Calculated properties

We ran DFT-r2SCAN on Hf1 Mo1 Rh1 Zr1 [P4mm, #99] (at 9 GPa) (remark: without LO-TO splitting) and found that its highest-frequency Γ mode without LO–TO splitting is 231 cm⁻¹.
When ordered Ga0.75In0.25As0.25Sb0.5P0.25 [Pm, #6] is calculated with DFT-PBEsol (remark: without LO-TO splitting), the highest-frequency Γ mode without LO–TO splitting is 338 cm⁻¹.
When Sn1 Zr2 [I4/mcm, #140] is calculated with DFT (LDA) (remark: without LO-TO splitting), the highest-frequency Γ mode without LO–TO splitting is 258 cm⁻¹.
When TiSnS2Se2 [P-3m1] (at 6 GPa) is calculated with rVV10 (remark: without LO-TO splitting), the highest-frequency Γ mode without LO–TO splitting is 354 cm⁻¹.
When unstrained Bi2Te3 (R-3m) is measured, the highest zone-centre phonon is 134 cm⁻¹ (single crystal, 298 K, A1g Raman mode, bulk, Raman spectroscopy). When rhombohedral Bi2Te3 [R-3m, #166] (-1.2% uniaxial strain along [1-100]) is calculated with PET-OMat-S+D3(BJ) (machine-learned potential) (remark: without LO-TO splitting), the highest-frequency Γ mode without LO–TO splitting is 146 cm⁻¹.
When Na2 Ni1 O4 Zn1 [P2/m, #10] (+2.4% uniaxial strain along [100], other dimensions held) is calculated with DFT-PBEsol (remark: without LO-TO splitting), the highest-frequency Γ mode without LO–TO splitting is 530 cm⁻¹.
We ran PET-OMat-S (machine-learned potential) on L10 AuCu (-1% uniaxial strain along [110]) (remark: without LO-TO splitting) and found that its highest-frequency Γ mode without LO–TO splitting is 188 cm⁻¹.
We ran DFT-PBEsol on Cu1 O3 Sr2 [Immm, #71] (-1.2% biaxial strain in the (001) plane) (remark: without LO-TO splitting) and found that its highest-frequency Γ mode without LO–TO splitting is 562 cm⁻¹.
When Bi1 Hf2 Na1 O6 [Imm2, #44] (-1% uniaxial strain along [001]) is calculated with DFT-r2SCAN (remark: without LO-TO splitting), the highest-frequency Γ mode without LO–TO splitting is 801 cm⁻¹.
When S1 Se2 [C2, #5] is calculated with HSE06+D3 (remark: without LO-TO splitting), the highest-frequency Γ mode without LO–TO splitting is 373 cm⁻¹.
When C1 Ge3 Pb2 [Cm, #8] is calculated with PET-OMAD-S (machine-learned potential) (remark: without LO-TO splitting), the highest-frequency Γ mode without LO–TO splitting is 590 cm⁻¹.
When ordered Cd0.8Hg0.2Se [R3m, #160] (at 8 GPa) is calculated with Stillinger-Weber (force field) (remark: without LO-TO splitting), the highest-frequency Γ mode without LO–TO splitting is 287 cm⁻¹.